{"formula": "amorphous InGaZnO4 of low density (5.24 g/cm³)", "case": "O atom (bonded to 3 Zn; 3.00 Å from the defect) at an O vacancy holding one H (charge -1; as H on metal; the missing O was bonded to 1 In and 2 Zn; nearest metals In at 1.7 Å, Zn at 1.8 Å, Zn at 1.9 Å, Zn at 2.5 Å and Zn at 3.2 Å)", "xc": "LAK on r2SCAN geometries", "remark": "such values missed their lab check; a learned potential made the glass; metals trap two of the electrons, and in HSE06 such forms are almost never as stable as charge +1", "¹⁷O quadrupole coupling C_Q (eQV_zz/h) [MHz]": 3.76}